First-principles data

With LDA, we obtain for beryllia (F-43m) an energy of formation of -3.04 eV per atom. As measured, BeO (P63mc) has a formation enthalpy of -599 kJ/mol (298 K).
Calculations on Pb2Si4C5Ge (P3m1) with SevenNet-0 (machine-learned potential) (remark: doubtful: it includes the strain energy of another functional's geometry) yield an energy of formation of 0.38 eV per atom.
With PET-MAD-S 1.6 (machine-learned potential), we obtain for HfZrNbN3 (Imm2) an energy of formation of -1.69 eV per atom.
With r²SCAN, we obtain for Sr2NbSnO6 (P4/mmm) an energy of formation of -2.75 eV per atom.
Calculations on TiNbN2 (P3m1) with MACE-MPA-0 (machine-learned potential) yield an energy of formation of -1.14 eV per atom.
Calculations on GeSb2Se2Te2 (I-4m2) with GGA-PBE yield an energy of formation of -0.06 eV per atom.
Calculations on Ga8Se7S (P3m1) with PBE+D3(BJ) yield an energy of formation of -0.58 eV per atom.
With GGA-PBE, we obtain for alpha-Ta5Si3 (I4/mcm) (started as Fmmm) (remark: doubtful: it includes the strain energy of another functional's geometry) an energy of formation of -0.60 eV per atom. As measured, it has a formation enthalpy of -334.9 kJ/mol.
With GGA-PBE, we obtain for ScBa2NbO6 (P4/mmm) an energy of formation of -3.07 eV per atom.
With PET-OMAD-S (machine-learned potential), we obtain for CaMg2PBi (P3m1) an energy of formation of -0.72 eV per atom.
Calculations on paraelectric LN with GGA-PBEsol yield an energy of formation of -2.63 eV per atom. Measurements on LiNbO3 (hexagonal, R3c) find a formation enthalpy of -1365.2 kJ/mol (298 K).
Calculations on Tl2InBr3 (Cmmm) with GGA-PBEsol yield an energy of formation of -0.83 eV per atom.